Computed values

Within Meep, on r2SCAN, Al4Fe3Mn (space group I4/mmm) (gap: HSE06, wavelength: 193, period: 100, width: 30, height: 250) is found to have a wire-grid extinction ratio (ER) at λ = 193 nm of 40.8 dB and a WGP transmission T (λ = 193 nm) of 15 %.
GaPdSm (space group Pnma) was studied in Meep, on r2SCAN, where its wire-grid extinction ratio (ER) at λ = 193 nm equals 13.3 dB and its WGP transmission T (λ = 193 nm) equals 25 %.
AuSrBaN (space group Cmcm) (gap: HSE06, wavelength: 193, period: 100, width: 30, height: 150) was studied in an index that was given by hand (remark: with an index that was given by hand), where its wire-grid extinction ratio (ER) at λ = 193 nm equals 20.5 dB, its WGP transmission T (λ = 193 nm) equals 29 %, its thin-film refractive index (n) at λ = 193 nm equals 1.70 and its film k at 193 nm equals 1.18.
Al3RuHf2 (space group P63/mmc) (gap: HSE06, wavelength: 193, period: 100, width: 30, height: 150) was studied in Meep, on r2SCAN, where its wire-grid extinction ratio (ER) at λ = 193 nm equals 26.1 dB and its WGP transmission T (λ = 193 nm) equals 30 %.
Within Meep, on r2SCAN+rVV10 with the gap of HSE06, CuSrN (space group Pnma) is found to have a wire-grid extinction ratio (ER) at λ = 193 nm of 16.5 dB and a WGP transmission T (λ = 193 nm) of 27 %.
α-UNa2O4 was studied in Meep, on r2SCAN with the gap of HSE06, where its wire-grid extinction ratio (ER) at λ = 193 nm equals 14.8 dB and its WGP transmission T (λ = 193 nm) equals 41 %.
CuInAl4S8 (space group F-43m) was studied in Meep, on r2SCAN with the gap of HSE06, where its wire-grid extinction ratio (ER) at λ = 193 nm equals 34.5 dB and its WGP transmission T (λ = 193 nm) equals 15 %.
GaSc4Y5Ge3 (space group Cm) (gap: HSE06, wavelength: 193, period: 100, width: 30, height: 150) was studied in Meep, on r2SCAN, where its wire-grid extinction ratio (ER) at λ = 193 nm equals 19.6 dB and its WGP transmission T (λ = 193 nm) equals 30 %.
Within Meep, on r2SCAN, Zn2RhBa3 (space group Cmcm) is found to have a wire-grid extinction ratio (ER) at λ = 193 nm of 5.2 dB and a WGP transmission T (λ = 193 nm) of 18 %.
Within Meep, on r2SCAN, YPt4 (space group Imma) is found to have a wire-grid extinction ratio (ER) at λ = 193 nm of 19.4 dB and a WGP transmission T (λ = 193 nm) of 29 %.
fergusonite TaGdO4 (space group C2/c) was studied in Meep, on r2SCAN with the gap of HSE06, where its wire-grid extinction ratio (ER) at λ = 193 nm equals 14.7 dB and its WGP transmission T (λ = 193 nm) equals 17 %.
Within Meep, on r2SCAN, NaNi2Ge (space group P63/mmc) is found to have a wire-grid extinction ratio (ER) at λ = 193 nm of 18.5 dB and a WGP transmission T (λ = 193 nm) of 27 %.
Within Meep, on r2SCAN, Ni2CuSi4 (space group R-3m) is found to have a wire-grid extinction ratio (ER) at λ = 193 nm of 20.6 dB and a WGP transmission T (λ = 193 nm) of 34 %.
AuLa (space group Cmcm) was studied in Meep, on r2SCAN, where its wire-grid extinction ratio (ER) at λ = 193 nm equals 21.7 dB and its WGP transmission T (λ = 193 nm) equals 28 %.
Within Meep, on r2SCAN+rVV10 with the gap of HSE06, ZnGaSnSb3 (space group I-42d) is found to have a wire-grid extinction ratio (ER) at λ = 193 nm of 13.2 dB and a WGP transmission T (λ = 193 nm) of 31 %.
Within Meep, on PBEsol, SnCoDy (space group Pnma) (gap: HSE06, wavelength: 193, period: 100, width: 30, height: 150) is found to have a wire-grid extinction ratio (ER) at λ = 193 nm of 18.9 dB and a WGP transmission T (λ = 193 nm) of 30 %.
HgPd2Te3 (space group P-3m1) was studied in Meep, on r2SCAN+rVV10, where its wire-grid extinction ratio (ER) at λ = 193 nm equals 15.6 dB and its WGP transmission T (λ = 193 nm) equals 26 %.
Within Meep, on r2SCAN with the gap of HSE06, orthorhombic CaHfO3 (space group Pnma) is found to have a wire-grid extinction ratio (ER) at λ = 193 nm of 3.3 dB and a WGP transmission T (λ = 193 nm) of 72 %.
Within Meep, on r2SCAN+rVV10, Bi3HgLi4 (space group P4/mmm) is found to have a wire-grid extinction ratio (ER) at λ = 193 nm of 12.5 dB and a WGP transmission T (λ = 193 nm) of 28 %.
Os2NiSr3O9 (space group P-3m1) was studied in Meep, on r2SCAN with the gap of HSE06, where its wire-grid extinction ratio (ER) at λ = 193 nm equals 27.1 dB and its WGP transmission T (λ = 193 nm) equals 32 %.
Within Meep, on r2SCAN+rVV10, InSrAs (space group P4/nmm) is found to have a wire-grid extinction ratio (ER) at λ = 193 nm of 13.0 dB and a WGP transmission T (λ = 193 nm) of 26 %.
Ta7Cr6 (space group R-3m) was studied in Meep, on r2SCAN, where its wire-grid extinction ratio (ER) at λ = 193 nm equals 20.4 dB and its WGP transmission T (λ = 193 nm) equals 35 %.
Within Meep, on r2SCAN+rVV10, Ag2Cs2F5 (space group P4/mmm) is found to have a wire-grid extinction ratio (ER) at λ = 193 nm of 3.6 dB and a WGP transmission T (λ = 193 nm) of 68 %.
Ga3AlN4 (space group Pm) was studied in Meep, on r2SCAN with the gap of HSE06, where its wire-grid extinction ratio (ER) at λ = 193 nm equals 10.8 dB and its WGP transmission T (λ = 193 nm) equals 37 %.
NiMg3O4 (space group R-3m) was studied in Meep, on r2SCAN with the gap of HSE06, where its wire-grid extinction ratio (ER) at λ = 193 nm equals 1.0 dB and its WGP transmission T (λ = 193 nm) equals 90 %.
Within Meep, on r2SCAN with the gap of HSE06, InAl2P3 (space group Cc) is found to have a wire-grid extinction ratio (ER) at λ = 193 nm of 23.6 dB and a WGP transmission T (λ = 193 nm) of 37 %.
Bi4GeSe4 (space group P-3m1) was studied in Meep, on r2SCAN+D4, where its wire-grid extinction ratio (ER) at λ = 193 nm equals 2.0 dB and its WGP transmission T (λ = 193 nm) equals 16 %.
Within Meep, on r2SCAN, Re3W (space group P-6m2) (gap: HSE06, wavelength: 193, period: 100, width: 30, height: 150) is found to have a wire-grid extinction ratio (ER) at λ = 193 nm of 21.0 dB and a WGP transmission T (λ = 193 nm) of 42 %.
Within Meep, on r2SCAN+rVV10 with the gap of HSE06, Li2MgSiSe4 (space group I-42m) is found to have a wire-grid extinction ratio (ER) at λ = 193 nm of 36.1 dB and a WGP transmission T (λ = 193 nm) of 25 %.
BaAg2As2 (space group I4/mmm) was studied in Meep, on r2SCAN, where its wire-grid extinction ratio (ER) at λ = 193 nm equals 16.8 dB and its WGP transmission T (λ = 193 nm) equals 27 %.
CaPtP (space group P63/mmc) was studied in Meep, on r2SCAN+rVV10, where its wire-grid extinction ratio (ER) at λ = 193 nm equals 24.2 dB and its WGP transmission T (λ = 193 nm) equals 28 %.
Within Meep, on r2SCAN+rVV10 with the gap of HSE06, Sb2AsS2 (space group C2/m) is found to have a wire-grid extinction ratio (ER) at λ = 193 nm of 16.6 dB and a WGP transmission T (λ = 193 nm) of 32 %.